First-principles data

| Formula | Space group | Theory | Calculated bandgap energy [eV] | experimental value |
|---|---|---|---|---|
| Na2Pb3S4 | C2/m | r2SCAN+rVV10 | 1.59 | - |
| MnTeO3 | Pnma | r2SCAN+U | 3.14 | - |
| ZnSnSbP | Cc | r2SCAN+rVV10 | 0.58 | - |
| La3InTe6 | Cmc21 | DFT-HSE06 | 1.54 | - |
| skutterudite Sn3Ir2Te3 | - | DFT-HSE06 | 1.09 | - |
| five-layer Aurivillius Sr2Bi4Ti5O18 | Aea2 | r2SCAN+rVV10 | 2.56 | - |
| half-Heusler FeTiTe | - | DFT-r2SCAN | 1.29 | - |
| Sr2YO3 | Immm | DFT-r2SCAN | 0.00 | - |
| MgZn2Se3 | Imm2 | DD-r2SCANH with spin-orbit coupling | 3.27 | - |
| Sr2Sb2O7 | Imma | QSGW | 5.31 | band gap = 4.0 eV (weberite) |
| NbSe5 | Cmcm | r2SCAN+rVV10 | 0.00 | - |
| RaAl4O7 | Pnma | DFT-HSE06 | 5.80 | - |
| K2CN2 | C2/m | DFT-HSE06 | 4.46 | - |
| CuGaSnS4 | I-4 | DFT-HSE06 | 2.12 | - |
| Cu2MgSnS4 | I-42m | DFT-HSE06 | 1.51 | band gap = 1.6 eV |
| In4SnS4 | Pa-3 | DFT-HSE06 | 2.09 | - |